DFT results

DFT-r2SCAN gives YSi (Pnma) an interband ε$_2$ at 0.5 eV of 13, an interband ε$_2$ at 0.75 eV of 24, an interband ε$_2$ at 1 eV of 22, an interband ε$_2$ at 1.25 eV of 15, an interband ε$_2$ at 1.5 eV of 14 and an interband ε$_2$ at 2 eV of 13.
DFT-r2SCAN gives Ti2Nb3B6 (Cmmm) an interband ε$_2$ at 0.5 eV of 55, an interband ε$_2$ at 0.75 eV of 46, an interband ε$_2$ at 1 eV of 36, an interband ε$_2$ at 1.25 eV of 30, an interband ε$_2$ at 1.5 eV of 26 and an interband ε$_2$ at 2 eV of 19.
DFT-r2SCAN gives La$_3$Ni$_4$O$_2$P$_4$ (I4/mmm) an interband ε$_2$ at 0.5 eV of 27, an interband ε$_2$ at 0.75 eV of 21, an interband ε$_2$ at 1 eV of 26, an interband ε$_2$ at 1.25 eV of 16, an interband ε$_2$ at 1.5 eV of 18 and an interband ε$_2$ at 2 eV of 5.5.
DFT-r2SCAN gives Ca$_3$Ga$_3$Ge$_2$Rh (P$\bar{6}$2m) an interband ε$_2$ at 3 eV of 13 and an interband ε$_2$ at 5 eV of 8.5.
DFT-r2SCAN predicts that IrNb$_8$ (Fmmm) has an interband ε$_2$ at 0.5 eV of 97, an interband ε$_2$ at 0.75 eV of 73, an interband ε$_2$ at 1 eV of 49, an interband ε$_2$ at 1.25 eV of 37, an interband ε$_2$ at 1.5 eV of 35 and an interband ε$_2$ at 2 eV of 33.
DFT-r2SCAN gives YbZn$_{13}$ (Fm$\bar{3}$c) an interband ε$_2$ at 0.5 eV of 72, an interband ε$_2$ at 0.75 eV of 39, an interband ε$_2$ at 1 eV of 52, an interband ε$_2$ at 1.25 eV of 63, an interband ε$_2$ at 1.5 eV of 54 and an interband ε$_2$ at 2 eV of 45.
DFT-r2SCAN predicts that CuIr$_6$Ti$_5$ (Immm) has an interband ε$_2$ at 3 eV of 28 and an interband ε$_2$ at 5 eV of 14.
DFT-r2SCAN predicts that BiPt$_3$Sn$_2$ (Cmcm) has an interband ε$_2$ at 0.5 eV of 146, an interband ε$_2$ at 0.75 eV of 64, an interband ε$_2$ at 1 eV of 40, an interband ε$_2$ at 1.25 eV of 34, an interband ε$_2$ at 1.5 eV of 26 and an interband ε$_2$ at 2 eV of 18.
DFT-r2SCAN predicts that AgF$_6$PdRb$_2$ (Fm$\bar{3}$m) has an interband ε$_2$ at 0.5 eV of 7.8, an interband ε$_2$ at 0.75 eV of 1.1, an interband ε$_2$ at 1 eV of 0.84, an interband ε$_2$ at 1.25 eV of 1.4, an interband ε$_2$ at 1.5 eV of 1.1 and an interband ε$_2$ at 2 eV of 0.36.
DFT-r2SCAN predicts that Ti2CuZn5 (I4/mmm) has an interband ε$_2$ at 0.5 eV of 29, an interband ε$_2$ at 0.75 eV of 22, an interband ε$_2$ at 1 eV of 13, an interband ε$_2$ at 1.25 eV of 17, an interband ε$_2$ at 1.5 eV of 20 and an interband ε$_2$ at 2 eV of 20.
DFT-r2SCAN predicts that Mo$_2$Nb$_2$V (R$\bar{3}$m) has an interband ε$_2$ at 0.5 eV of 144, an interband ε$_2$ at 0.75 eV of 84, an interband ε$_2$ at 1 eV of 46, an interband ε$_2$ at 1.25 eV of 34, an interband ε$_2$ at 1.5 eV of 33 and an interband ε$_2$ at 2 eV of 29.
DFT-r2SCAN gives B$_4$Ta$_3$W (Amm2) an interband ε$_2$ at 3 eV of 13 and an interband ε$_2$ at 5 eV of 13.